Computed values

* clean Si(001)-2×1, band of the wag of PH2 bonded to Si (one mode per cell) at the reacting site after the step PH3(g) → PH2* + H* (at the two atoms of one dimer (bare Si and bare Ge)), 2.4 nm² cell: r2SCAN+rVV10 (remark: not checked against measurements; this method's intensities are noisy on Si and Ge, and weak ones by twofold or more; the product may have lower forms) infrared intensity (per cell, field normal to the surface) 1.5 km/mol
* SiO2 (amorphous, surface OH: 4.1 nm⁻²), band of the Si-O stretch of OH bonded to Si (mixed with the motion of the slab's own bonds; the higher in wavenumber of 2 such; one mode per cell) at the reacting site before the step O-H* + SiPh(OMe)3 → O-SiPh(OMe)2* + MeOH, cell area 1.5 nm²: GGA-PBEsol (remark: not checked against measurements; one small patch, and a learned potential made the glass) infrared intensity (per cell, field normal to the surface) 52 km/mol